Calculated properties

r2SCAN predicts that the C-O pair (interstitial C and O off-centre on a vacant Ir site) in Ir in Fm-3m (108-site supercell, 1.30 Å apart, sharing no host neighbours, C beside 4 Ir, O beside 8 Ir) has a displacement of O from the ideal lattice site of 0.35 Å.